Calculations on a (110)-oriented surface of tetragonal KLaS₄ [P4/nbm, no. 125] with r2SCAN+rVV10 (remark: may be polar) yield a γ_surf of 1.01 J m-2.
Calculations on chalcopyrite-type ZnSnP₂ with HSE06+D3 yield a theoretical min. direct gap of 1.91 eV, a theoretical electronic band gap Eg with SOC included of 1.87 eV, a theoretical density of 4.67 g cm⁻³ and a decomposition energy ΔEd (compound minus competing phases) of -35 meV atom⁻¹. Experiment gives it a band gap of 1.45 eV (chalcopyrite), a band gap of 1.45 eV (298 K) and a density of 4.527 g/cm³ (chalcopyrite, X-ray).